1. Si: the Si(001) surface with 1 F, 1 Ge and 1 H added, and 1 Si removed, structure 6b2144: PBEsol energy relative to the starting structure -0.33 eV
2. HfO2: polar orthorhombic HfO2 with 2 Si and 2 H added, and 2 Hf removed, structure 3813ba: PBEsol energy relative to the starting structure -2.36 eV